Fe6Sc2N [P4/mmm] | DFT-r2SCAN | near-Fermi-level density of states (DOS, window half-width ≈ 0.4 eV): 0.514 states/eV per atom | spin polarization near the Fermi level: -54.81 % | largest on-site spin moment: 2.429 μB
CoPt2Al2 [Imm2] | DFT-PBEsol | near-Fermi-level density of states (DOS, window half-width ≈ 0.4 eV): 0.720 states/eV per atom
FeCoRuGe [F-43m], (1,1) superlattice | HISS | near-Fermi-level density of states (DOS, window half-width ≈ 0.4 eV): 0.150 states/eV per atom | spin polarization near the Fermi level: 95.88 % | largest on-site spin moment: 3.395 μB
V4InGaC2 [P-6m2], (1,1) superlattice | DFT-r2SCAN | near-Fermi-level density of states (DOS, window half-width ≈ 0.4 eV): 0.611 states/eV per atom
Ti2TaWMo2Co2 [Pmm2], (2,2) superlattice | DFT-PBEsol | near-Fermi-level density of states (DOS, window half-width ≈ 0.4 eV): 1.058 states/eV per atom | spin polarization near the Fermi level: 5.16 % | largest on-site spin moment: 0.826 μB
FeCo4ZnGa2 [P4/mmm] | vdW-DF2 | near-Fermi-level density of states (DOS, window half-width ≈ 0.4 eV): 0.613 states/eV per atom | spin polarization near the Fermi level: -0.38 % | largest on-site spin moment: 2.587 μB
Ni2B [P6_3/mmc] | v2-sregTM | near-Fermi-level density of states (DOS, window half-width ≈ 0.4 eV): 0.592 states/eV per atom
SrLiIn2Sn [I4mm] | vdW-DF-cx | near-Fermi-level density of states (DOS, window half-width ≈ 0.4 eV): 0.226 states/eV per atom
Ta3Ga [Cmcm] | DFT-r2SCAN | near-Fermi-level density of states (DOS, window half-width ≈ 0.4 eV): 0.500 states/eV per atom
Ti2Al3Pt3 [R-3m], (1,1) superlattice | DFT-r2SCAN | near-Fermi-level density of states (DOS, window half-width ≈ 0.4 eV): 0.568 states/eV per atom
Ce2O3 [P-3m1] | DFT-r2SCAN | near-Fermi-level density of states (DOS, window half-width ≈ 0.4 eV): 1.123 states/eV per atom | spin polarization near the Fermi level: 97.80 % | largest on-site spin moment: 0.946 μB
Ta3Al [Cmcm] | optB86b-vdW | near-Fermi-level density of states (DOS, window half-width ≈ 0.4 eV): 0.617 states/eV per atom
Pu2Ir3Rh3B4 [P6/mmm], (1,1) superlattice | DFT (LDA) | near-Fermi-level density of states (DOS, window half-width ≈ 0.4 eV): 1.146 states/eV per atom | spin polarization near the Fermi level: 73.67 % | largest on-site spin moment: 5.088 μB
Pt2Cu3Ag3 [R-3m], 2 + 2 superlattice | DFT-r2SCAN | near-Fermi-level density of states (DOS, window half-width ≈ 0.4 eV): 0.343 states/eV per atom
Ti8CoIr [P4/m], (1,1) superlattice | BLYP | near-Fermi-level density of states (DOS, window half-width ≈ 0.4 eV): 1.289 states/eV per atom
CuPdAu2Ni2Sn4 [P3m1], 1 + 1 superlattice | DFT-r2SCAN | near-Fermi-level density of states (DOS, window half-width ≈ 0.4 eV): 0.319 states/eV per atom
Nb2SeS [Pmm2], (4,4) superlattice | DFT-PBEsol | near-Fermi-level density of states (DOS, window half-width ≈ 0.4 eV): 0.647 states/eV per atom
Hf2Ti2In2AlGa [Pmm2], (2,2) superlattice | DFT-PBEsol | near-Fermi-level density of states (DOS, window half-width ≈ 0.4 eV): 0.735 states/eV per atom
LaYScGaC [Pmmm], (1,1) superlattice | DFT (LDA) | near-Fermi-level density of states (DOS, window half-width ≈ 0.4 eV): 0.610 states/eV per atom
Cr4BC [P4/mbm], (2,2) superlattice | r²SCAN+rVV10 | near-Fermi-level density of states (DOS, window half-width ≈ 0.4 eV): 0.770 states/eV per atom
NbTaCo3Ir [R3m] | BLYP | near-Fermi-level density of states (DOS, window half-width ≈ 0.4 eV): 1.405 states/eV per atom | spin polarization near the Fermi level: -17.84 % | largest on-site spin moment: 0.634 μB
VCrGaC [P-3m1] | DFT-PBEsol | near-Fermi-level density of states (DOS, window half-width ≈ 0.4 eV): 0.703 states/eV per atom
TaNb5 [P-3m1] | SOGGA | near-Fermi-level density of states (DOS, window half-width ≈ 0.4 eV): 1.376 states/eV per atom
K2NbCl2Br4 [C2/m] | DFT-PBEsol | near-Fermi-level density of states (DOS, window half-width ≈ 0.4 eV): 0.745 states/eV per atom
Ti2NbMo3 [C2/m] | DFT-r2SCAN | near-Fermi-level density of states (DOS, window half-width ≈ 0.4 eV): 1.094 states/eV per atom
Hf2Sn [I4/mmm] | WC | near-Fermi-level density of states (DOS, window half-width ≈ 0.4 eV): 0.638 states/eV per atom
Hf2RuRh [P4/mmm], 4 + 4 superlattice | DFT-r2SCAN (remark: doubtful: the cells may differ in a second way, such as a distortion that only some of them made, so their differences needn't come from the stated change) | near-Fermi-level density of states (DOS, window half-width ≈ 0.4 eV): 0.524 states/eV per atom
TaW3 [Immm] | DFT-r2SCAN | near-Fermi-level density of states (DOS, window half-width ≈ 0.4 eV): 0.383 states/eV per atom
Sr4Pt2AuZn [P-6m2] | BLYP | near-Fermi-level density of states (DOS, window half-width ≈ 0.4 eV): 0.525 states/eV per atom
SrIrRhB2 [F222], 1 + 1 superlattice | DFT-PBEsol | near-Fermi-level density of states (DOS, window half-width ≈ 0.4 eV): 0.214 states/eV per atom
AuF2 [Immm] | r²SCAN+D3(BJ) | near-Fermi-level density of states (DOS, window half-width ≈ 0.4 eV): 0.305 states/eV per atom
Ag2CuNi [Cmmm], (1,1) superlattice | DFT (LDA) | near-Fermi-level density of states (DOS, window half-width ≈ 0.4 eV): 0.674 states/eV per atom